First-principles data

Crystal	Space group	Case	Functional	Remark	e²Qq/h (⁵⁵Mn) [MHz]
zinc-blende SiGe	F-43m	Mn substituting for Si (Mn_Si), an ordered alloy, charge +1, spin 1, about Td symmetry, nucleus: Mn with 4 Ge at 2.51 Å, part of the defect and with the most spin	HSE06	not checked against measurements; may be spin-contaminated	0.00